Computed values

r2SCAN run on SrSnNbN3 [P4/nmm] finished: calculated Eg^dir = 0.89 eV
r²SCAN+rVV10 run on CsCl-type HfOs finished: ΔHf = -0.77 eV atom⁻¹ [expt.: formation enthalpy = -93.4 kJ/mol]
r2SCAN run on Mn4Ni3As4 [P-43m] finished: volume = 15.3 Å3/atom
r2SCAN run on Na3RhO2 [Ibam] finished: ρ = 4.06 g/cm^3, decomposition energy ΔEd (compound minus competing phases) = 147 meV/atom, cohesive energy (E_coh) = 3.45 eV atom⁻¹, DOS(EF) = 0.74 per eV per atom
r2SCAN run on Ba2SrAl2N4 [C2/c] finished: net spin moment = 0.00 μB/atom
r2SCAN run on Zr2GeO2 [Amm2] finished: ΔHf = -2.42 eV atom⁻¹
r²SCAN+rVV10 run on Zn2AlO2(AsO4) [P2/c] finished: net spin moment = 0.00 μB/atom
G0W0 from r²SCAN run on rhombohedral CsGeBr3 finished: calculated difference between the direct and fundamental G0W0 band gaps without excitonic effects = 0.00 eV
r²SCAN+rVV10 run on SrAl2F8 [Cmmm] finished: shear elastic modulus = 48 GPa, E-modulus = 120 GPa
the RPA on formation and cohesion (on r²SCAN's orbitals) run on Li3GeS2 [R-3m] finished: ACFDT-RPA formation energy = -1.20 eV atom⁻¹, E_coh (RPA) = 3.47 eV atom⁻¹
r2SCAN run on Y4CoSi2 [P-3] finished: ρ = 4.81 g/cm^3, decomposition energy ΔEd (compound minus competing phases) = 51 meV/atom, cohesive energy (E_coh) = 4.94 eV atom⁻¹, DOS(EF) = 0.56 per eV per atom
r²SCAN+rVV10 run on Li8TeCl6 [Fm-3m] finished: shear elastic modulus = 14 GPa, E-modulus = 34 GPa
r2SCAN run on Ta2Cr3Pd7 [P-3m1] finished: maximum local magnetic moment = 3.33 Bohr magnetons, saturation magnetic polarisation Js = 0.00 T, Fermi-level spin polarization magnitude = 0.00 %, energy by which FM order is favored over the best competing order = -208 meV per magnetic atom
G0W0 from HSE06 run on ordered Cs0.5Li0.5Ge [Fd-3m], start: HSE06 finished: minimum direct G0W0 band gap (HSE06 starting point) = 1.49 eV, excess of the smallest direct quasiparticle bandgap over the fundamental one in one-shot GW from HSE06 = 0.00 eV
r²SCAN+rVV10 run on Zn3NiTe5 [P3m1] finished: ρ = 6.28 g/cm^3, decomposition energy ΔEd (compound minus competing phases) = 112 meV/atom, cohesive energy (E_coh) = 2.82 eV atom⁻¹, DOS(EF) = 0.30 per eV per atom
r2SCAN run on Li13Ti15C135 [Cmmm] finished: volume = 9.4 Å3/atom
r²SCAN+U run on Cs4Li2Cu5AlF24 [P2/m] finished: ρ = 4.35 g/cm^3, decomposition energy ΔEd (compound minus competing phases) = 1 meV/atom
r2SCAN run on RbInGeCl6 [P-1] finished: volume = 31.2 Å3/atom
r2SCAN run on ScCo2Sn [I4/mmm] finished: ρ = 7.87 g/cm^3, decomposition energy ΔEd (compound minus competing phases) = 76 meV/atom, cohesive energy (E_coh) = 4.47 eV atom⁻¹, DOS(EF) = 0.25 per eV per atom
r2SCAN run on MnNi4Be2Ga [P4/nmm] finished: volume = 10.3 Å3/atom
PBEsol run on RhTi4N3 [P63/mmc] finished: shear elastic modulus = 103.2 GPa, E-modulus = 273 GPa
r²SCAN+rVV10 run on AlCO4 [P-1] finished: ΔHf = -2.06 eV atom⁻¹
PBEsol run on Ba2Ti5O9 [P4/mmm] (remark: the magnetic order is undecided) finished: maximum local magnetic moment = 0.08 Bohr magnetons, saturation magnetic polarisation Js = 0.02 T, Fermi-level spin polarization magnitude = 10 %, energy by which FM order is favored over the best competing order = 1 meV per magnetic atom
r2SCAN run on AlF [I4mm] finished: volume = 15.9 Å3/atom
r2SCAN run on KBa3La4V8O24(001) surface [P4/mmm] finished: surface energy σ = 1.07 J/m²
r²SCAN+rVV10 run on Ru2VO7 [P21/c] finished: volume = 10.3 Å3/atom
r2SCAN run on CrGe(201) surface [P2_13] finished: surface energy σ = 1.10 J/m²
r²SCAN+U run on Cu2PdO3 [C2/c] finished: volume = 11.3 Å3/atom
r2SCAN run on Cs2C2 [P-62m] finished: net spin moment = 0.00 μB/atom
r2SCAN run on Ti5Mn4Al [P4/m] finished: bulk modulus B0 = 68 GPa
r²SCAN+rVV10 run on Ru2P2Se [Cmc2_1] finished: ρ = 7.30 g/cm^3, decomposition energy ΔEd (compound minus competing phases) = 220 meV/atom, cohesive energy (E_coh) = 5.10 eV atom⁻¹, DOS(EF) = 0.09 per eV per atom
r2SCAN run on BaZrWN4 [C2/m] finished: ρ = 6.56 g/cm^3, decomposition energy ΔEd (compound minus competing phases) = -62 meV/atom, cohesive energy (E_coh) = 6.24 eV atom⁻¹